Simulation summary

At the DFT-PBEsol level, the (10-10) surface of La3CoAl3Sn2 (P-62m) (12.8 Å film) shows a density of states N(E) averaged over approximately EF ± 0.2 eV of 0.710 states/eV per atom. According to HSEsol, the Pd5Ag4 (100) surface (I4/mmm, no. 139) (16.8 Å thick layer) has a density of states N(E) averaged over approximately EF ± 0.2 eV of 0.375 states/eV per atom. At the hybrid DFT (HSE06) level, a (110) slab of Ta3Cr (ca. 9 Å thick, outermost chromium exchanged for tungsten) shows a density of states N(E) averaged over approximately EF ± 0.2 eV of 0.712 states/eV per atom. At the hybrid DFT (HSE06) level, the Mg2Ga2Al3 (001) surface (C2/m, no. 12) (13.3 Å thick layer) shows a density of states N(E) averaged over approximately EF ± 0.2 eV of 0.407 states/eV per atom.